| Compound | Space group | System | Functional | Result |
|---|---|---|---|---|
| LaAuZnAs2 | P3m1 | neutral As-on-Zn antisite, 45-atom cell | r2SCAN+SOC | N(E) within ~0.4 eV of EF 0.162 states/eV per atom |
| HfW2RuO8 | Cmm2 | Cl substituting for O (site 1 of 4), 1 in 16 | DFT-r2SCAN | substitution energy E_sub 3.0 eV |